Computed values

At the r²SCAN level, NbMo2 (Fmmm) shows an interband ε<sub>2</sub> at 3 eV of 20 and an interband ε<sub>2</sub> at 5 eV of 19.
According to r²SCAN, CaAg<sub>3</sub>In<sub>2</sub> (No. 12) has an interband ε<sub>2</sub> at 0.5 eV of 99, an interband ε<sub>2</sub> at 0.75 eV of 62, an interband ε<sub>2</sub> at 1 eV of 43, an interband ε<sub>2</sub> at 1.25 eV of 30, an interband ε<sub>2</sub> at 1.5 eV of 21 and an interband ε<sub>2</sub> at 2 eV of 17.
At the r2SCAN+U level, BaLaCoO4 (Cm) shows an interband ε<sub>2</sub> at 0.5 eV of 5.0, an interband ε<sub>2</sub> at 0.75 eV of 3.2, an interband ε<sub>2</sub> at 1 eV of 3.7, an interband ε<sub>2</sub> at 1.25 eV of 3.3, an interband ε<sub>2</sub> at 1.5 eV of 2.0 and an interband ε<sub>2</sub> at 2 eV of 2.0.
According to r²SCAN, YHfCu<sub>2</sub> (No. 123) has an interband ε<sub>2</sub> at 0.5 eV of 32, an interband ε<sub>2</sub> at 0.75 eV of 34, an interband ε<sub>2</sub> at 1 eV of 38, an interband ε<sub>2</sub> at 1.25 eV of 24, an interband ε<sub>2</sub> at 1.5 eV of 15 and an interband ε<sub>2</sub> at 2 eV of 12.
At the r²SCAN level, Pt<sub>5</sub>SnGe (No. 123) shows an interband ε<sub>2</sub> at 0.5 eV of 11, an interband ε<sub>2</sub> at 0.75 eV of 14, an interband ε<sub>2</sub> at 1 eV of 18, an interband ε<sub>2</sub> at 1.25 eV of 60, an interband ε<sub>2</sub> at 1.5 eV of 57 and an interband ε<sub>2</sub> at 2 eV of 31.
According to r²SCAN, MgAu2Ga (P63/mmc) has an interband ε<sub>2</sub> at 0.5 eV of 37, an interband ε<sub>2</sub> at 0.75 eV of 22, an interband ε<sub>2</sub> at 1 eV of 10, an interband ε<sub>2</sub> at 1.25 eV of 19, an interband ε<sub>2</sub> at 1.5 eV of 22 and an interband ε<sub>2</sub> at 2 eV of 21.
At the r²SCAN level, Co<sub>3</sub>InSn<sub>5</sub> (No. 191) shows an interband ε<sub>2</sub> at 3 eV of 18 and an interband ε<sub>2</sub> at 5 eV of 6.4.
According to r²SCAN, Y<sub>2</sub>AuZn (No. 123) has an interband ε<sub>2</sub> at 3 eV of 9.6 and an interband ε<sub>2</sub> at 5 eV of 5.3.